O diffusion along the Σ11 (113)[1-10] symmetric tilt grain boundary in bcc Mo
functional: RPBE
remark: the same calculation in r2SCAN missed its lab check
oxygen interstitial migration energy in the [1$\bar{1}$0] direction: 0.57 eV
oxygen interstitial migration energy in the [33$\bar{2}$] direction: 2.57 eV